DFT results

LaAuGe (space group P-6m2), (11-20) surface, 8.8 Å film / r2SCAN+SOC / work function: 3.6 eV
ZrTiAg (space group P4/nmm), (100) facet, film thickness 10.4 Å / r2SCAN / work function: 3.5 eV
Pd3Ag4 (space group Immm), (100) facet, film thickness 4.2 Å / HSEsol (remark: doubtful) / work function: 4.5 eV
Nb2WMo3 (space group Cmmm), (010) facet, film thickness 20.2 Å / HSE06 / work function: 4.6 eV
L12 Pt3Ag (space group Pm-3m), (311) surface, 7.1 Å film / SOGGA / work function: 5.3 eV
ZrMnGe, thin film exposing the (001) face, roughly 14 angstroms thick, using the ordered phase's crystallographic axes, outermost zirconium atoms replaced by tantalum / HSE06 (remark: doubtful) / work function: 3.9 eV
Nb2Rh3Zn (space group P4/mmm), (110) facet, film thickness 4.1 Å / r2SCAN / work function: 4.3 eV
Sc2InS (space group R-3m), (11-20) facet, film thickness 5.3 Å / LDA / work function: 3.5 eV
InSn3Bi (space group P2_1/m), (001) facet, film thickness 8.7 Å / HSE12s+SOC / work function: 4.2 eV
Sr3Ni3Ga4 (space group R3m), (11-20) facet, film thickness 10.3 Å / r2SCAN / work function: 3.0 eV
CaCu2As2 (space group P4/nmm), (100) facet, film thickness 4.1 Å / HSEsol / work function: 4.4 eV
BaPt2Al2 (space group P4/nmm), (100) facet, film thickness 8.9 Å / r2SCAN+SOC / work function: 3.3 eV
Zr4NbC4, thin film exposing the (001) face, roughly 9 angstroms thick, using the ordered phase's crystallographic axes, outermost carbon atoms replaced by boron / HSEsol (remark: doubtful: this k-mesh is coarse for a metal) / work function: 4.4 eV
MgAg2TeSe4 (space group Imma), (110) facet, film thickness 8.3 Å / BLYP / work function: 4.4 eV
VSn2 (space group P6_222), (0001) facet, film thickness 9.7 Å / HSE06 (remark: doubtful) / work function: 4.2 eV
Ba6Pd2Zn, thin film exposing the (11-20) face, film thickness ~8 Å, plane indexed on the ordered lattice / HSE06 (remark: doubtful: this k-mesh is coarse for a metal) / work function: 2.2 eV
Sc3Zn2Ga (space group P4/mmm), (110) facet, film thickness 9.3 Å / PBEsol / work function: 3.9 eV
YScIr (space group P-62m), (10-10) facet, film thickness 6.1 Å / r2SCAN / work function: 3.0 eV
VPd2NiGe2 (space group P-4m2), (001) facet, film thickness 13.3 Å / r2SCAN (remark: doubtful) / work function: 4.6 eV
NbRuRhAl, thin film exposing the (110) face, t ≈ 8 Å, outermost Al atoms replaced with Ga / PBEsol / work function: 4.4 eV
LaAg3Zn2 (space group P6_3/mmc), (10-10) facet, film thickness 3.9 Å / r2SCAN / work function: 3.8 eV
AlB2-type CrB2 (space group P6/mmm), (10-11) surface, 9.6 Å film / LDA / work function: 5.4 eV [measured: CrB2 (P6/mmm): work function = 3.18 eV]
WPt4 (space group I4/m), (110) surface, 13.2 Å film / r2SCAN / work function: 5.0 eV
Zr5Ru4Ni (space group P4/mmm), (101) surface, 9.5 Å film / PBEsol / work function: 3.8 eV